First-principles data

BaCdAsH (#129); hybrid DFT (HSE06); bulk modulus 38 GPa
CoCuPt8 (Cmmm); PET-OMat-S (machine-learned potential); lowest optical phonon at the zone centre (negative if imaginary) 58.54 cm⁻¹